DFT results

r²SCAN+rVV10 gives the reaction H2O(g) → OH* + H* (dissociative adsorption) at facing atoms of two dimer rows (bare Si and bare Si) on (2×1) Si(001) at zero adsorbate coverage (2.36 nm² cell) a change in the cell's outward dipole (at the transition state, from the surface before the step) of 0.26 e Å, a Hirshfeld charge of the reacting O atom (at the transition state) of -0.19 e and a Hirshfeld charge of the reacting H atom (at the transition state) of 0.05 e.